Ag₅Eu [#191], hafnium incorporated on the europium sublattice, 1 in every 6 substituted
functional: r2SCAN
remark: doubtful
substitution energy: 2.74 eV